At the DD-r2SCANH with spin-orbit coupling level, Mg₂N₃Sb [No. 12] shows a DD-r2SCANH minimum direct gap minus fundamental gap of 0.07 eV.